Crystal & Symmetry & Functional & Remark & Total-energy difference E − E_P$\bar{6}$2m [meV atom⁻¹] \\
\hline
HfIrSn & Pnma & LDA & doubtful: it includes the strain energy of another functional's geometry & 170.1 \\